Ti4C2PS (space group P-6m2) was studied in r²SCAN+SOC, where its ΔHf equals -1.3 eV/atom. Pd7In (space group Fm-3m) was studied in r2SCAN (remark: doubtful), where its average DOS within approximately ±0.2 eV of the Fermi level equals 1.333 states/eV per atom. Within r²SCAN+D3(BJ), Nb2ZnCl6 (space group C2/m) (on the lattice of Nb2CdCl6) is found to have a lowest zone-centre optic mode frequency (negative when imaginary) of 71.80 1/cm. LiMgInO3 (space group Imm2) was studied in MACE-MPA-0+D3(BJ) (machine-learned potential) (remark: without LO-TO splitting), where its highest-frequency Γ mode without LO–TO splitting equals 570 1/cm.